DFT results

- AlN(10-10), with one OH on each top Al and one H on each top N, after replacing 2.2 OH per nm² by F, 0.93 nm² supercell: RPBE//r2SCAN+rVV10 (remark: the starting surface has a lower form) vacuum-level shift ΔE_vac from the unmodified surface, with the slab-interior potential as reference 0.46 eV
- Si(100)-(2×1) slab with one H per dimer atom, after 3.4 HF molecules per nm² are adsorbed, 1.18 nm² supercell: rev-vdW-DF2//r2SCAN+rVV10 (remark: a rebuilt layer, which a real surface needn't reach; r2SCAN+rVV10 missed its lab check on level shifts) vacuum-level shift ΔE_vac from the unmodified surface, with the slab-interior potential as reference 0.61 eV
- fluorinated α-Al2O3(0001), with 15.3 bridging F per nm², after replacing 2.2 O per nm² by 2 F each, 1.37 nm² supercell: r2SCAN+rVV10 (remark: a rebuilt layer, which a real surface needn't reach) vacuum-level shift ΔE_vac from the unmodified surface, with the slab-interior potential as reference 0.58 eV
- initially bare bixbyite In2O3(111), after adsorbing 3.4 HF per nm², 1.78 nm² cell: r2SCAN+rVV10 (remark: a rebuilt layer, which a real surface needn't reach) vacuum-level shift ΔE_vac from the unmodified surface, with the slab-interior potential as reference 0.01 eV
- Si0.5Ge0.5(100)-(2×1) with one H per dimer atom, at an adsorbed HF amount of 0.8 nm⁻², 1.23 nm² supercell: HSE06//r2SCAN+rVV10 (remark: a rebuilt layer, which a real surface needn't reach; one random arrangement of the alloy; r2SCAN+rVV10 missed its lab check on level shifts) vacuum-level shift ΔE_vac from the unmodified surface, with the slab-interior potential as reference 0.08 eV
- clean p(2×2)-reconstructed Ge(100) surface with asymmetric (buckled) dimers after uptake of 6.3 HF/nm², 1.28 nm² supercell: RPBE//r2SCAN+rVV10 (remark: a rebuilt layer, which a real surface needn't reach; r2SCAN+rVV10 missed its lab check on level shifts) vacuum-level shift ΔE_vac from the unmodified surface, with the slab-interior potential as reference 0.89 eV
- hydroxylated wurtzite ZnO(0001), with 5.6 bridging OH per nm², after replacing 3.7 OH per nm² by F, 1.08 nm² cell: RPBE//r2SCAN+rVV10 (remark: the polar slab has an unscreened field) vacuum-level shift ΔE_vac from the unmodified surface, with the slab-interior potential as reference 1.62 eV
- rearranged F-containing amorphous HfO2 after replacement of 3.3 O/nm² with 2 F each, 1.20 nm² supercell: r2SCAN+rVV10 (remark: a rebuilt layer, which a real surface needn't reach; one patch of a glass that a learned potential made; the slab may be too thin) vacuum-level shift ΔE_vac from the unmodified surface, with the slab-interior potential as reference 0.51 eV
- initially bare (10-10)-oriented GaN after a surface uptake of 1.0 × 10¹⁴ HCl/cm², 0.99 nm² supercell: rev-vdW-DF2//r2SCAN+rVV10 vacuum-level shift ΔE_vac from the unmodified surface, with the slab-interior potential as reference 0.42 eV
- β-Si3N4(10-10) slab, initially clean, following replacement of nitrogen by fluorine (2.3 N nm⁻², 3 F for each), 1.32 nm² supercell: r2SCAN+rVV10 (remark: a rebuilt layer, which a real surface needn't reach) vacuum-level shift ΔE_vac from the unmodified surface, with the slab-interior potential as reference 0.88 eV
- (111)-oriented bixbyite Y2O3 hydroxylated to 3.1 bridging OH per nm² and then covered with 0.5 adsorbed HF per nm², 1.94 nm² supercell: r2SCAN+rVV10 vacuum-level shift ΔE_vac from the unmodified surface, with the slab-interior potential as reference 0.06 eV
- pristine monoclinic ZrO2(-111) slab after swapping 0.8 O atoms per nm² for 2 F atoms each, 1.33 nm² supercell: RPBE//r2SCAN+rVV10 vacuum-level shift ΔE_vac from the unmodified surface, with the slab-interior potential as reference 0.08 eV
- β-Ga2O3(010) prehydroxylated to 5.8 terminal and 5.8 bridging OH per nm² and then covered with 1.5 adsorbed HCl per nm², 1.37 nm² supercell: r2SCAN+rVV10 vacuum-level shift ΔE_vac from the unmodified surface, with the slab-interior potential as reference 0.13 eV
- α-cristobalite SiO2(101) with 4.9 preadsorbed F and 2.5 subsequently adsorbed HF per square nanometer, 1.63 nm² supercell: rev-vdW-DF2//r2SCAN+rVV10 (remark: a rebuilt layer, which a real surface needn't reach) vacuum-level shift ΔE_vac from the unmodified surface, with the slab-interior potential as reference 0.13 eV
- hydroxylated rutile SnO2(110), with 4.7 terminal OH and 4.7 bridging OH per nm², after replacing 2.3 OH per nm² by Cl, 1.29 nm² supercell: RPBE//r2SCAN+rVV10 (remark: sensitive to the slab's thickness) vacuum-level shift ΔE_vac from the unmodified surface, with the slab-interior potential as reference 0.51 eV
- initially bare amorphous InGaZnO4 slab with 7.7 O/nm² removed and 2 Cl added in place of each, 1.16 nm² supercell: RPBE//r2SCAN+rVV10 (remark: a rebuilt layer, which a real surface needn't reach; one patch of a glass that a learned potential made) vacuum-level shift ΔE_vac from the unmodified surface, with the slab-interior potential as reference 1.49 eV